Calculated properties

Compound; Space group; Case; Theory; Remark; Result; experiment
TlNiScF6; P312; -; optB88-vdW; -; formation energy -3.0 eV/atom; -
cubic Ta3Ni; Pm-3n; -; SevenNet-0 (machine-learned potential); -; "Hill shear modulus 43.24 GPa; Hill-averaged Young's modulus 121.0 GPa; single-crystal elastic constant C11 286.7 GPa; single-crystal elastic constant C12 155.2 GPa; single-crystal elastic constant C44 32.47 GPa; Voigt-Reuss-Hill Poisson ratio ν_VRH 0.399"; -
tetragonal CaAg6Ge2; P4/mmm; in the CaAg6Sn2 lattice; MACE-MPA-0 (machine-learned potential); -; "single-crystal elastic constant C44 16.97 GPa; Voigt-Reuss-Hill Poisson ratio ν_VRH 0.333; longitudinal wave velocity of the polycrystalline aggregate 2.758 km s⁻¹; shear sound speed (polycrystalline) 1.380 km s⁻¹; Debye characteristic temperature from elastic data 164.2 K"; -
tetragonal GaScAl2N4; I-4m2; -; vdW-DF3-opt1; -; calculated minimum vertical band gap 1.784 eV; -
monoclinic Sr2Pd2TeSeO12; C2; -; HSE06 hybrid DFT; -; average of the 6 shortest interatomic distances from the Sr site 2.518 Å; -
Ru6Zn5Sn; Cmmm; -; r2SCAN meta-GGA; -; "average DOS within approximately ±0.4 eV of the Fermi level 0.838 states/eV per atom; spin polarization P close to the Fermi level -42.85 %; maximum local spin moment 1.015 μB"; -
rhombohedral Tl4SnSe8; R3m; ε_[0001] = -1.5%, uniaxial; r2SCAN meta-GGA; -; "unit-cell edge length a 8.193 Å; unit cell dimension c 19.60 Å; D_calc 6.856 g/cc; average nearest-neighbor distance 2.704 Å; d_min(Se–first shell) 2.658 Å; maximum distance from Se to its first-shell neighbors 2.937 Å"; -
orthorhombic Co2Cu4AgNi; Pmm2; -; EAM (force field); without LO-TO splitting; top zone-centre optical mode 285 1/cm; -
tetragonal Cd5CrNi2O8; P4/mmm; -; HSEsol; -; calculated bandgap 0.0 eV; -
orthorhombic K2LiAs; Cmcm; -; WC; -; calculated minimum vertical band gap 0.887 eV; -
trigonal Ge2Ga2Te5; P-3m1; (0001) biaxial strain, ε = +0.5%; rev-vdW-DF2; -; "average DOS within approximately ±0.2 eV of the Fermi level 0.371 states/eV per atom; average of the two in-plane principal stresses (tension taken as positive) 0.376 GPa"; -
rhombohedral CoPtPd5; R3m; -; EAM (force field); -; "single-crystal elastic constant C44 51.25 GPa; Voigt-Reuss-Hill Poisson ratio ν_VRH 0.374; longitudinal wave velocity of the polycrystalline aggregate 4.776 km s⁻¹; shear sound speed (polycrystalline) 2.140 km s⁻¹; Debye characteristic temperature from elastic data 296.2 K"; -
tetragonal KLiWO4; I-4; -; TASK; -; calculated minimum vertical band gap 6.487 eV; -
orthorhombic Sc2S3; Fddd; under biaxial strain of +2.4% in the (001) plane, other dimensions fixed; DD-PBE0; -; calculated minimum vertical band gap 2.113 eV; unstrained Sc2S3 (Fddd): band gap 2.78 eV
triclinic C10H8Br2F2N2Pt; P-1; under 0.5 GPa; r2SCAN+rVV10; -; V/N 12 Å³/atom; -
tetragonal In2WO6; I-42m; -; DFT-LDA; -; V/N 12 Å³/atom; -
orthorhombic Ga4Al4P5As3; Pmm2; under 8 GPa; DFT (PBEsol); -; median of the optical transition energies 4.559 eV; -
CdHgZn2Te4; Pm; +2.4% biaxial strain in the (001) plane, other dimensions held; r2SCAN meta-GGA; -; "mh* (harmonic average over directions) 0.173 m_e; average of the two in-plane principal stresses (tension taken as positive) 2.234 GPa"; -
tetragonal MnNi14Sn; P4/mmm; -; r2SCAN meta-GGA; -; "unit-cell edge length a 5.029 Å; unit cell dimension c 7.105 Å; D_calc 9.199 g/cc; average nearest-neighbor distance 2.458 Å"; -
trigonal Al3B3N3SbP2; P31m; (0001) biaxial strain, ε = +0.75%; TASK; -; "strong optical absorption onset E_onset at 10 μm⁻¹ 3.247 eV; reflectance R at λ = 589 nm 23.39 %; refractive index at 589 nm 2.871; extinction coefficient at 589 nm 0.063; refractive index at 193 nm 2.307; extinction coefficient at 193 nm 1.560"; -
HfPt8; I4/mmm; -; v2-sregTM; -; average DOS within approximately ±0.2 eV of the Fermi level 0.915 states/eV per atom; -
trigonal Mn2Fe3Al4; P-3m1; under 4 GPa; WC; -; magnetic moment 0.7 μB/atom; -
HfZr2TiN4; Pmm2; -; r2SCAN meta-GGA; -; "D_calc 8.489 g/cc; average nearest-neighbor distance 2.216 Å"; -
monoclinic SnGe2SeTe2; Cm; ε_[010] = +1.5%, uniaxial; DFT (PBEsol); -; calculated bandgap 0.1 eV; -
monoclinic Ge2BiSc3Te8; Pm; ε_[010] = +1.5%, uniaxial; rev-vdW-DF2; -; V/N 30 Å³/atom; -
monoclinic Ba2NiI; P21/m; -; OFR2; -; average DOS within approximately ±0.2 eV of the Fermi level 0.891 states/eV per atom; -
ScPtNS; P4/mmm; -; DFT (PBEsol); -; "frequency of the lowest Γ-point optical mode (negative values denote imaginary frequencies) -117.5 1/cm; refractive index at 589 nm 1.910; refractive index at 193 nm 1.921; extinction coefficient at 193 nm 1.746"; -
monoclinic Pb2Sn2HgS5; Cm; -; HSE06 hybrid DFT; -; "unit-cell edge length a 7.358 Å; b lattice parameter 4.206 Å; unit cell dimension c 16.80 Å; D_calc 6.472 g/cc; average nearest-neighbor distance 2.646 Å; conventional unit-cell parameter β 91.68 °"; -
monoclinic NpSi2; C2/c; (001) biaxial strain, ε = +4.5%; DFT-LDA; doubtful: the result may have an error that comes from the set-up or the analysis; maximum local spin moment 3.409 μB; -
Ag3Cl5; C2/m; +3% uniaxial strain along [010]; TPSS; -; average DOS within approximately ±0.2 eV of the Fermi level 0.294 states/eV per atom; -
hexagonal ZrRhAl; P-62m; -; PET-OMAD-S (machine-learned potential); -; formation energy -0.9 eV/atom; -
Sr4CrFeO6; C2/m; -; HSE06 hybrid DFT; -; magnetic moment 0.0 μB/atom; -